At the DFT-LDA level, the (0001) surface of hexagonal Na₃Bi in P6₃/mmc (t_film = 9.6 Å) shows an ionization energy of 2.64 eV. According to PBE+D3(BJ), Cs₂CdCl₂F₂ in I4/mmm has a C33 of 69.73 GPa, a C44 of 5.41 GPa, a highest Γ-point phonon frequency of the simulation cell of 364.1 cm^-1, a VRH Poisson's ratio of 0.349, a longitudinal sound velocity v_l (polycrystalline) of 3.154 km s⁻¹ and a v_t (polycrystal) of 1.520 km s⁻¹. At the DFT-LDA level, RuCoNiAl in F-43m shows a density of states within about 0.2 eV of the Fermi energy of 1.182 states/eV per atom, a Fermi velocity averaged over the Fermi surface of 1.815 10⁵ m/s, a spin polarisation near the Fermi level of 14.54 % and a largest local spin magnetic moment μ_spin of 0.824 μ_B. According to MACE-MPA-0 (machine-learned potential), Zr₅TiO₆ in P-6 has a cell volume per atom of 12.6 Å^3/atom. According to DFT (PBE), Ba₂SrHf₂TiO₉ in Cmmm has a mean bond length at the Hf site for 6-fold coordination of 2.094 Å. According to HSE06+D3(BJ)-ATM, the (11-20) surface of CdHgSTe in R3m (t_film = 6.7 Å) has a calculated band-gap energy of 1.72 eV. According to DFT (PBEsol), a slab cut parallel to the (100) plane of TaAs (film thickness ~9 Å) has an electron work function of 4.76 eV. According to DFT-LDA, NaScO₂ in R-3m (+4.5% biaxial strain in the (0001) plane) has a calculated maximum bandgap in the neighbourhood of the Fermi energy of 3.908 eV and a calculated energy of the lowest unoccupied state relative to the highest occupied state of 3.908 eV. According to DFT-LDA, the (001) surface of Zr₂GeSi₃ in C2/m (t_film = 22.3 Å) has a density of states within about 0.2 eV of the Fermi energy of 0.228 states/eV per atom. According to r2SCAN meta-GGA, Te substituting for Sb in Ca3NSb in Pm-3m (1 in 7) has a calculated maximum bandgap in the neighbourhood of the Fermi energy of 0.808 eV and a calculated energy of the lowest unoccupied state relative to the highest occupied state of 0.000 eV. According to DFT (PBEsol), the (010) surface of ScCu₂InO₄ in C2/m (t_film = 6.5 Å) has an ionization energy of 4.67 eV. At the DFT-LDA level, an ultrathin sheet of GeSb₂Se₂Te₂ in R3m (1-layer) shows an E_f of 0.02 eV/atom. According to r2SCAN meta-GGA, CaCu5-type LaNi5 in P6/mmm has a density of states within about 0.4 eV of the Fermi energy of 0.869 states/eV per atom, a spin polarisation near the Fermi level of -55.22 % and a largest local spin magnetic moment μ_spin of 0.465 μ_B. At the TPSS level, a sheet of WMoO4 shows a conduction band minimum below the vacuum level of 5.39 eV. At the DFT (PBE) level, the (11-20) surface of LiSbTe2 in P-3m1 (8.5 Å film) (remark: doubtful: it includes the strain energy of another functional's geometry) shows a surface formation energy of 0.28 J/m^2. At the DFT (PBE) level, Cs₂CdCl₃F in I4mm shows a cell volume per atom of 33.1 Å^3/atom.